{"formula": "amorphous In-Zn-O with In:Zn = 1:2", "case": "O atom (bonded to 1 In and 3 Zn; 3.42 Å from the defect) at an O vacancy holding one H (charge +1; as H on metal; the missing O was bonded to 2 In and 2 Zn; nearest metals Zn at 1.9 Å, In at 2.3 Å, Zn at 2.6 Å, In at 2.7 Å and Zn at 3.1 Å)", "xc": "r2SCAN", "remark": "not checked against measurements; a learned potential made the glass; without the cell's charged background, about 0.2 eV higher per unit of positive charge; with the core hole its sign may differ", "initial-state O 1s core-level binding energy shift relative to the O average in the defect-free film [eV]": 0.29, "initial-state contribution to the O 1s binding energy shift, referenced to the same atom with no defect present [eV]": 0.04}
{"formula": "amorphous In-Ga oxide (In:Ga = 1:2)", "case": "O atom (bonded to 2 In and 1 Ga; 3.43 Å from the defect) at interstitial H (charge -1; as a hydroxyl; nearest metals Ga at 2.3 Å, Ga at 2.4 Å, Ga at 2.6 Å, Ga at 3.0 Å and In at 3.3 Å)", "xc": "r2SCAN", "remark": "not checked against measurements; a learned potential made the glass; metals trap two of the electrons, and in HSE06 such forms are almost never as stable as charge +1; without the cell's charged background, about 0.2 eV higher per unit of positive charge; with the core hole its sign may differ", "initial-state O 1s core-level binding energy shift relative to the O average in the defect-free film [eV]": -0.59, "initial-state contribution to the O 1s binding energy shift, referenced to the same atom with no defect present [eV]": -0.34}